Simulation summary

Crystal & System & Theory & Remark & Result \\
\hline
short-circuited W(110)/ZrO$_{2}$(001)/W(110) capacitor with a polar Pca2_1 film & 8 cation planes thick, bcc W strained to fit the film, abrupt single-domain model, polarization counted from cubic fluorite, with 1 O removed for each outermost cation at its top interface, polarized toward the top interface & r²SCAN+rVV10 & not checked against measurements & polarisation perpendicular to the film for its central atomic structure at E = 0, relative to Fm-3m fluorite 40.7 μC cm⁻²; electric flux density D at mid-thickness of the film 38.3 μC cm⁻²; ε$_{zz}$ at the film center (relative to bulk at the same in-plane lattice) 0.4 %; average out-of-plane polar displacement of cations relative to anions in the bulk 0.29 Å \\
orthorhombic (Pca2_1) Hf$_{0.5}$Zr$_{0.5}$O$_{2}$(001) ferroelectric capacitor with O-terminated IrO$_{2}$(100) electrodes at zero bias & 8 cation planes thick, ordered alloy, rutile IrO2 strained to fit the film, abrupt single-domain model, polarization counted from cubic fluorite, with 1/2 N added for each outermost cation at its top interface, polarized away from the top interface & r²SCAN+rVV10 & not checked against measurements; an electrode reconstructed & polarisation perpendicular to the film for its central atomic structure at E = 0, relative to Fm-3m fluorite 39.3 μC cm⁻²; electric flux density D at mid-thickness of the film 35.7 μC cm⁻²; ε$_{zz}$ at the film center (relative to bulk at the same in-plane lattice) 0.4 % \\
a shorted capacitor of polar (Pca21) Hf0.5Zr0.5O2 (001) between RuAl(110) electrodes & 8 cation planes thick, ordered alloy, CsCl-type RuAl strained to fit the film, abrupt single-domain model, polarization counted from cubic fluorite, with 1/2 O removed for each outermost cation at its top interface, polarized away from the top interface & r²SCAN+rVV10 & not checked against measurements & polarisation perpendicular to the film for its central atomic structure at E = 0, relative to Fm-3m fluorite 57.8 μC cm⁻²; electric flux density D at mid-thickness of the film 58.7 μC cm⁻²; ε$_{zz}$ at the film center (relative to bulk at the same in-plane lattice) -0.2 %; average out-of-plane polar displacement of cations relative to anions in the bulk 0.29 Å \\